Calculated properties

* monoclinic ordered PbSnTe0.5SSe0.5 in Cm, #8: WC (remark: doubtful: it includes the strain energy of another functional's geometry) ΔE_mix vs. Cm Pb2Sn2S3Se and Cm Pb2Sn2Te3Se 13.86 meV/atom